Within MACE-MPA-0 (machine-learned potential), Nb substituting for Ga in wurtzite GaP (space group P63mc) (1 in 18) is found to have an energy of substitution of 1.08 eV.

Within PET-OMAD-S (machine-learned potential), a La_Sc center in cubic potassium scandium ruthenium oxide (K₂ScRuO₆) (space group Fm-3m) (site fraction 1/4) is found to have an energy of substitution of 4.17 eV.

A Bi_Pb center (site 3 of 3) in trigonal lead hafnium zirconium oxide (Pb₃HfZr₂O₉) (space group P3m1) (site fraction 1/9) was studied in DFT-PBEsol, where its energy of substitution equals 1.90 eV.

Within r²SCAN+D3(BJ), a Br_Se center in a sheet of Pd₂SSeTe₂ (site fraction 1/4) is found to have an energy of substitution of -0.08 eV.

In substituting for Ni in rutile NiF2 (space group P42/mnm) (1 in 8) was studied in DFT-HSE06 (remark: doubtful: it includes the strain energy of another functional's geometry), where its energy of substitution equals 2.42 eV.

A Sc_Nb center in tetragonal Ta₂NbW₅ intermetallic (space group P-4m2) (site fraction 1/4) was studied in DFT-HSE06, where its energy of substitution equals 1.42 eV.

Within mBEEF, a Sn_As center in monoclinic As₂NNi₂Sr₂ (space group C2/m) (site fraction 1/8) (remark: doubtful: it includes the strain energy of another functional's geometry) is found to have an energy of substitution of 0.78 eV.

Zr substituting for Ca in Ca2Pd3Zn (space group R-3m) (1 in 8) was studied in DFT-PBEsol, where its energy of substitution equals 0.90 eV.

Within PET-OMat-S (machine-learned potential), an Ag_Zn center in cubic MgNi₄Zn intermetallic (space group F-43m) (site fraction 1/4) is found to have an energy of substitution of 0.39 eV.

Within N12, a Sn_Zn center in tetragonal nickel zinc antimonide (Ni₉ZnSb₂) (space group P4/mmm) (site fraction 1/4) (remark: doubtful: it includes the strain energy of another functional's geometry) is found to have an energy of substitution of -0.72 eV.

Within PET-MAD-S 1.6 (machine-learned potential), a Br_Te center (site 5 of 5) in monoclinic Se₂Te₅Zn₇ (space group Cm) (site fraction 1/15) is found to have an energy of substitution of 0.07 eV.

Within r²SCAN+SOC, a Sn_Sb center in tetragonal CSb₂Sc₄ (space group I4/mmm) (site fraction 1/10) (remark: doubtful: it includes the strain energy of another functional's geometry) is found to have an energy of substitution of 0.41 eV.

Sc substituting for Zr (14-fold site) in Zr3Pt5 (space group P4/mmm) (1 in 12) was studied in DFT-r2SCAN (remark: doubtful), where its energy of substitution equals -0.12 eV.

Within MS-B86bl, a Mg_Ti center (next to 12 Mn and 4 Ti) in trigonal Ti₃Mn₈Ga intermetallic (space group P3m1) (site fraction 1/9) (remark: doubtful: it includes the strain energy of another functional's geometry) is found to have an energy of substitution of 1.51 eV.

Within vdW-DF3-opt2, a Bi_Sn center (site 1 of 2) in tetragonal Pd₁₂CuSn₃ intermetallic (space group P4/mmm) (site fraction 1/6) (remark: doubtful: it includes the strain energy of another functional's geometry) is found to have an energy of substitution of 1.00 eV.

Within r²SCAN+rVV10, a Fe_Pd center (site 1 of 3) in rhombohedral palladium copper selenide (Pd₃CuSe₆) (space group R3) (site fraction 1/12) (remark: doubtful) is found to have an energy of substitution of 0.55 eV.

Within DFT-r2SCAN, a Fe_Al center (next to 6 Al, 3 Co, 4 Rh and 1 Ru) in monoclinic RuRh₂Co₂Al₅ intermetallic (space group Cm) (site fraction 1/15) is found to have an energy of substitution of 1.52 eV.

A P_Te center in monoclinic C₂TeY₄ (space group P2₁/m) (site fraction 1/4) was studied in PET-OMAD-S (machine-learned potential), where its energy of substitution equals -0.17 eV.

Within r²SCAN+D3(BJ)+SOC, Si substituting for As in Ga4P2AsSb (space group Pm) (1 in 4) (remark: doubtful) is found to have an energy of substitution of 1.20 eV.

A Li_Sn center (site 1 of 7) in tetragonal cadmium tin oxide (CdSn₇O₈) (space group P4mm) (site fraction 1/14) was studied in r²SCAN+D3(BJ), where its energy of substitution equals -1.09 eV.

Within DFT-HSE06, a Br_S center (next to 4 Cd) in tetragonal cadmium zinc sulfide (Cd₄ZnS₅) (space group I-4) (site fraction 1/15) (remark: doubtful: it includes the strain energy of another functional's geometry) is found to have an energy of substitution of 1.21 eV.

Within DFT-HSE06, a Zn_Nb center in D022 Al₃Nb (space group I4/mmm) (site fraction 1/9) is found to have an energy of substitution of 3.41 eV.

Within r²SCAN+SOC, Tl substituting for Sn (site 3 of 3) in Sn3Ge13 (space group Cm) (1 in 6) (remark: doubtful: it includes the strain energy of another functional's geometry) is found to have an energy of substitution of 0.90 eV.

A Se_S center (site 1 of 2) in orthorhombic scandium sulfide (Sc₄S₃) (space group Cmmm) (site fraction 1/12) was studied in DFT-PBEsol, where its energy of substitution equals 0.85 eV.

A Cl_S center (site 3 of 3) in monoclinic Hg₆S₅Te (space group C2) (site fraction 1/15) was studied in DFT (LDA) (remark: doubtful: it includes the strain energy of another functional's geometry), where its energy of substitution equals -0.71 eV.

Within DFT-PBEsol, a P_O center (site 3 of 3) in brownmillerite-type Al₂Ca₂O₅ (site fraction 1/20) is found to have an energy of substitution of 7.25 eV.

Within r²SCAN+SOC, a Pb_Ta center in monoclinic Ta₂Nb₃Ru₅ intermetallic (space group P2/m) (site fraction 1/6) (remark: doubtful: it includes the strain energy of another functional's geometry) is found to have an energy of substitution of 2.16 eV.

Within DFT-r2SCAN, Br substituting for Se in Ge4SeTe3 (space group Pm) (1 in 4) is found to have an energy of substitution of 0.72 eV.

A Sn_Bi center in rhombohedral sodium bismuth zirconium oxide (NaBiZr₂O₆) (space group R3) (site fraction 1/4) was studied in r²SCAN+rVV10, where its energy of substitution equals 0.40 eV.

A P_Ge center (site 1 of 2) in tetragonal GeSi₃ (space group P-4m2) (site fraction 1/12) was studied in DFT-HSE06 (remark: doubtful), where its energy of substitution equals 0.46 eV.

An In_Au center in monoclinic strontium magnesium gold germanide (SrMgAu₂Ge₂) (space group C2/m) (site fraction 1/8) was studied in r²SCAN+rVV10+SOC (remark: doubtful: it includes the strain energy of another functional's geometry), where its energy of substitution equals 0.92 eV.

Within vdW-DF3-opt1, a Ge_Si center in cubic iridium platinum silicide (IrPtSi) (space group F-43m) (site fraction 1/8) (remark: doubtful: it includes the strain energy of another functional's geometry) is found to have an energy of substitution of 1.27 eV.